First-principles data

formula  space group  system  functional  remark  result
trigonal Al6 Cu3 Ni1  P3m1, No. 156  neutral aluminum monovacancy (site 1 of 6), periodic cell with 30 atoms  r2SCAN meta-GGA  -  mean outward shift of the defect site's first shell of neighbours -0.034 Å; largest shift of a host atom 0.156 Å
monoclinic Ni8 Pd1 Pt6  C2/m, No. 12  -  HSE06 hybrid DFT  doubtful: the cells may be in different spin or electronic states, so their differences needn't come from the stated change  density of states within about 0.4 eV of the Fermi level 0.361 states/eV per atom; spin polarisation near the Fermi level -33.33 %; largest spin moment on one atom 1.283 μB
BaCuGe3  -  (100) film, about 9 Å thick (on the ordered crystal's own axes)  DFT (PBEsol)  doubtful  density of states within about 0.2 eV of the Fermi level 0.307 states/eV per atom
orthorhombic Cl3 K2 Rb1 (010)  Immm, No. 71  6.4 Å thin film  PBE0@PBE  -  electron affinity 0.73 eV
triclinic Ag1 Cd1 Li1 S1 Se3 Si1  P1, No. 1  -  DFT (PBEsol)  -  onset of strong absorption (10 per μm) 2.503 eV; reflectance at 589 nm 25.57 %; refractive index at 589 nm 3.031; extinction coefficient at 589 nm 0.203; refractive index at 193 nm 2.180; extinction coefficient at 193 nm 1.790
monoclinic Co2 Cu1 Sn2  P2/c, No. 13  platinum replacing cobalt (11-fold site), site fraction 1/12  MACE-MPA-0 (machine-learned potential)  -  substitution energy -0.50 eV
CaSb  P63/mmc  neutral Ca-on-Sb antisite, 32-atom cell, Sb-rich  r2SCAN-L  doubtful: it includes the strain energy of another functional's geometry  formation energy 2.70 eV
MgZnSe2  Cm  -  r2SCAN meta-GGA  -  lattice constant a 27.79 Å; lattice constant b 4.100 Å; lattice constant c 7.121 Å